According to PBEsol, BiTiO$_{3}$ (Pm$\bar{3}$m, No. 221) has a volume of 12 Å³/atom. At the PBEsol level, HfZrNi$_{2}$Si$_{4}$ (Pm, No. 6) (+0.75% biaxial strain in the (001) plane) shows a longest distance from Si to its first shell of neighbours of 2.915 Å and a strain normal to the (001) plane of -0.835 %. According to PBEsol, thortveitite-type Y$_{2}$Si$_{2}$O$_{7}$ (+1.5% uniaxial strain along [010], other dimensions held) has an energy relative to the unstrained cell of 1.740 meV/atom and a uniaxial stress, positive in tension of 2.839 GPa. According to PBEsol, SnSi$_{3}$ (Fmm2, No. 42) has a lowest optical phonon at the zone centre (negative if imaginary) of 88.38 cm⁻¹. According to GFN1-xTB (tight binding), GaAl$_{3}$As$_{4}$ (Pmm2, No. 25) has an elastic Debye temperature of 307.2 K. At the HSE06 level, Sc$_{2}$MnS$_{4}$ (Fd$\bar{3}$m, No. 227) (+1.6% uniaxial strain along [001]) shows a theoretical band gap of 1.9 eV. According to SevenNet-l3i5 (machine-learned potential), Nb$_{2}$O$_{5}$ (Cmmm, No. 65) (-2.4% uniaxial strain along [100]) has an energy relative to the unstrained cell of 4.686 meV/atom and a uniaxial stress, positive in tension of -4.226 GPa. According to PET-OMat-S (machine-learned potential), WS$_{3}$ (P4/ncc, No. 130) (remark: doubtful: it relaxed to a cell whose proportions differ from the given one's by over 8%) has an energy relative to the P6/mmm structure of -204.5 meV/atom. At the PET-OMAD-S (machine-learned potential) level, Sr4ScNbO8 (C2/m) (+1% uniaxial strain along [010]) shows a volume of 15 Å³/atom. According to MACE-MPA-0 (machine-learned potential), Ag$_{5}$InSbO$_{6}$ (P312, No. 149) has a bulk modulus of 111 GPa. At the LDA level, C15 TaV2 (Fd-3m) shows a density of states within about 0.2 eV of the Fermi level of 1.290 states/eV per atom. At the LDA level, a sheet of ZrTiSeS3O2 (+4% biaxial strain in its plane) (remark: doubtful) shows an electron affinity of 4.8 eV. According to GW (G₀W₀@PBE), PbSnSTe (R3m, No. 160) (at 2 GPa) has a theoretical smallest direct gap of 0.273 eV. According to WC, PbZnSeTe (R3m, No. 160) has a hole mass (harmonic mean over directions) of 0.398 m_e. At the r2SCAN level, Na$_{2}$TiMn$_{3}$O$_{8}$ (Cc, No. 9) shows a largest spin moment on one atom of 3.780 μB. At the r²SCAN+rVV10 level, TiSn$_{2}$S$_{3}$Se$_{3}$ (Cm, No. 8) shows a volume of 24 Å³/atom. At the r2SCAN level, SrCa$_{2}$V$_{2}$O$_{8}$ (R$\bar{3}$m, No. 166) shows a largest spin moment on one atom of 0.000 μB. According to PBEsol, TaVCo$_{2}$ (P4/mmm, No. 123) has a volume of 13 Å³/atom. At the r2SCAN level, InGaAlP$_{3}$ (Imm2, No. 44) (remark: doubtful: it includes the strain energy of another functional's geometry) shows a formation energy of -0.5 eV/atom. At the MACE-MPA-0 (machine-learned potential) level, Cd4SeTe3 (P-4m2) (on the lattice of Hg4SeTe3) shows an elastic constant C44 of 17.72 GPa, a Poisson's ratio (Hill average) of 0.331, a longitudinal speed of sound in a polycrystal of 3.023 km/s, a transverse speed of sound in a polycrystal of 1.518 km/s and an elastic Debye temperature of 154.2 K. According to GFN1-xTB (tight binding), HfGeSi$_{4}$N$_{8}$ (F$\bar{4}$3m, No. 216) has an electron effective mass of 0.41 m_e. At the PBE level, double perovskite Ba$_{2}$ScSbO$_{6}$ shows a bulk modulus of 136 GPa. According to rSCAN, rocksalt CsH has an electron effective mass of 0.46 m_e. According to PBE, NiCu$_{2}$ (I4/mmm, No. 139) (-0.8% biaxial strain in the (001) plane) has a mean Fermi velocity of 4.491 10⁵ m/s, an energy relative to the unstrained cell of 0.630 meV/atom and a mean in-plane stress, positive in tension of -1.144 GPa. According to AM05, ZrTi$_{3}$VN$_{5}$ (I4mm, No. 107) has a density of states within about 0.2 eV of the Fermi level of 0.527 states/eV per atom, a spin polarisation near the Fermi level of 8.01 % and a largest spin moment on one atom of 0.351 μB. According to PET-MAD-S 1.6 (machine-learned potential), Sc$_{2}$TaVO$_{8}$ (I$\bar{4}$, No. 82) (+3% biaxial strain in the (001) plane, other dimensions held) has an energy relative to the unstrained cell of 24.54 meV/atom and a mean in-plane stress, positive in tension of 11.16 GPa. According to r2SCAN, W$_{7}$Mo (P$\bar{4}$m2, No. 115) (+1% uniaxial strain along [110]) has an energy relative to the unstrained cell of 1.589 meV/atom and a uniaxial stress, positive in tension of 3.064 GPa. According to MACE-MPA-0+D3(BJ) (machine-learned potential), ScSi2TaO8 (I-4m2) (+1% uniaxial strain along [001]) has an energy relative to the unstrained cell of 1.245 meV/atom and a uniaxial stress, positive in tension of 3.744 GPa. At the LDA level, a 2D sheet of MoReSe$_{4}$ shows a work function of 4.5 eV. At the PET-OMat-S (machine-learned potential) level, TiNb3Co8 (P-4m2) shows an elastic constant C44 of 123.6 GPa, a Poisson's ratio (Hill average) of 0.270, a longitudinal speed of sound in a polycrystal of 6.258 km/s, a transverse speed of sound in a polycrystal of 3.514 km/s and an elastic Debye temperature of 501.1 K. According to PBE+D3(BJ), Ga$_{2}$TeSe (P3m1, No. 156) (remark: doubtful: the gap is so narrow that the bands may be inverted) has a hole mass (harmonic mean over directions) of 0.092 m_e. According to r2SCAN, Sc3GaB (Pm-3m) (at 6 GPa) has a density of states within about 0.2 eV of the Fermi level of 0.984 states/eV per atom.